With HSE06, we obtain for the Ti_Si–Mg_Si pair in β-Si3N4 (lowest-energy configuration for each charge state) (remark: the supercell may bias an open shell's anisotropy; not checked against measurements) a change in charged-state formation energy at EF = VBM, q = -1, hydrostatic ΔV/V = -1.5% of 403 meV, a change in charged-state formation energy at EF = VBM, q = -1, hydrostatic ΔV/V = +1.5% of -402 meV, a ΔE_form (-2% biaxial strain, (001) plane, q = -1, EF at VBM) of 646 meV, a ΔE_form (+2% biaxial strain, (001) plane, q = -1, EF at VBM) of -781 meV, a strain-induced shift in formation energy for the lowest-energy defect orientation, uniaxial stress along [100], -1% strain, q = -1, EF = E_VBM of 75 meV and a strain-induced shift in formation energy for the lowest-energy defect orientation, uniaxial stress along [100], +1% strain, q = -1, EF = E_VBM of -136 meV.

Calculations on Sb on Si's site next to Te on Si's site in diamond cubic Si [Fd-3m] (in its lowest form at each charge) with HSE06 (remark: the pair may not be bound) yield a change in charged-state formation energy at EF = VBM, q = +2, hydrostatic ΔV/V = -1.5% of 234 meV, a change in charged-state formation energy at EF = VBM, q = +2, hydrostatic ΔV/V = +1.5% of -229 meV, a change in defect formation energy at -2% biaxial strain in the (001) plane, most favorable orientation, charge state +2, Fermi level at the VBM of 559 meV, a change in defect formation energy at +2% biaxial strain in the (001) plane, most favorable orientation, charge state +2, Fermi level at the VBM of -72 meV, a strain-induced shift in formation energy for the lowest-energy defect orientation, uniaxial stress along [110], -1% strain, q = +2, EF = E_VBM of 221 meV and a strain-induced shift in formation energy for the lowest-energy defect orientation, uniaxial stress along [110], +1% strain, q = +2, EF = E_VBM of -34 meV.